Simulation summary

With r2SCAN with HSE06 band edges, we obtain for a Mo interstitial (Moᵢ) in cubic MgZn₃Se₄ (P4̄3m, cubic) (alloy with ordered site occupancies) (remark: a lower state may be missing) a highest stable charge state of 3 e and a lowest stable charge state of 0.00 e. With HSE06, we obtain for S on the Se site (S_Se) in antimonselite (antimony selenide) (substitutional on Wyckoff letter c (multiplicity 4), antimony coordination number 3, mean neighbour distance 2.76 Å) (remark: a charge may not be stable; a further charge may be stable) a highest stable charge state of 2 e and a lowest stable charge state of 0.00 e.